Calculated properties

| compound | space group | system | method | remark | formation energy [eV per atom] |
|---|---|---|---|---|---|
| La2O2Cl5 | Cmmm | - | hybrid DFT (HSE06) | doubtful: it includes the strain energy of another functional's geometry | -1.70 |
| ordered ScP$_{0.5}$As$_{0.5}$ | #194 | - | PET-OMat-S (machine-learned potential) | - | -1.40 |
| V$_{2}$CrS$_{4}$Se$_{2}$ | #156 | - | r2SCAN+rVV10 | doubtful | -0.88 |
| ordered Sn$_{2.5}$Si$_{0.5}$C$_{2}$ | #8 | - | DFT (r2SCAN) | - | 0.70 |
| EuCa$_{2}$Sn$_{4}$ | #71 | - | DFT (r2SCAN) | - | -0.63 |
| ordered In$_{0.5}$Al$_{0.5}$BP$_{2}$ | #121 | - | hybrid DFT (HSE06) | - | -0.15 |
| CrCo$_{2}$PdN | #123 | - | DFT-PBEsol | - | -0.14 |
| PbSiGe$_{2}$ | #38 | - | DFT (LDA) | doubtful: it includes the strain energy of another functional's geometry | 0.20 |
| ordered Hg$_{0.6}$Zn$_{0.4}$S | #8 | - | DFT-PBEsol | - | -0.42 |
| BaZnGa$_{2}$Ge | #119 | - | PBEsol+D3 | doubtful: it includes the strain energy of another functional's geometry | -0.41 |
| Nb4VRh5 | P4/mmm | - | RPA@r2SCAN | - | -0.42 |
| Sc4TaNbCo6 | I4/mmm | - | DFT-PBEsol | - | -0.29 |
| Ga$_{4}$B$_{3}$As$_{7}$ | #146 | - | hybrid DFT (HSE06) | - | -0.19 |
| Zr₂TlN | P6₃/mmc, #194 | - | AM05 | doubtful: it includes the strain energy of another functional's geometry | -1.19 |
| Fe$_{2}$Cu$_{3}$Ge | #194 | - | DFT-PBEsol | - | 0.15 |
| TiVNb$_{2}$S$_{8}$ | #164 | - | r2SCAN+D3(BJ) | - | -1.30 |
| Ba2FeBiO6 | Fm-3m | - | DFT (r2SCAN) | not the ground state | -2.11 |
| Ba$_{2}$CuAs$_{2}$ | #36 | - | PET-OMat-S (machine-learned potential) | - | -0.78 |
| Rb$_{4}$AgH$_{5}$ | #166 | - | vdW-DF2 | doubtful: it includes the strain energy of another functional's geometry | -0.09 |
| Ti$_{2}$Co$_{4}$IrPt | #123 | - | optB86b-vdW | doubtful: it includes the strain energy of another functional's geometry | -0.50 |
| W$_{3}$TaSe$_{8}$ | #187 | - | r2SCAN+D3(BJ) | - | -0.68 |
| Zr$_{3}$HfCN$_{3}$ | #123 | - | DFT-PBEsol | - | -1.73 |
| Mg$_{4}$Zn$_{3}$O$_{7}$ | #166 | ordering with R-3m symmetry, 29% of pairs unlike | DFT-PBEsol | - | -2.21 |
| LaCo$_{2}$Ge$_{2}$ | #139 | - | DFT-PBEsol | - | -0.63 |
| Sc2SbSe | R-3m | - | DFT-PBEsol | - | -1.33 |
| CsLi2Cl3 | P-4m2 | - | r2SCAN+SOC | - | -2.11 |
| B$_{3}$N | #65 | - | LAK | doubtful: it includes the strain energy of another functional's geometry | 0.49 |
| Ba2HfZrF12 | C222 | - | PET-MAD-S 1.6 (machine-learned potential) | - | -4.20 |
| WCo3Si5 | I-4m2 | - | DFT-PBEsol | - | -0.47 |
| LiMgLa$_{2}$Co$_{2}$Si$_{4}$ | #21 | - | DFT (r2SCAN) | - | -0.48 |
| GeIn$_{2}$S$_{4}$ | #119 | - | PET-OMAD-S (machine-learned potential) | - | -0.41 |
| ScInAlN$_{3}$ | #156 | - | DFT-PBEsol | - | -1.02 |